According to Meep, on r2SCAN with the gap of HSE06, Ga13O6Se9 (space group C2) (gap: HSE06, wavelength: 236, period: 100, width: 30, height: 150) has a wire-grid extinction ratio at 236 nm of 43.6 dB and a wire-grid transmittance at 236 nm of 32 %.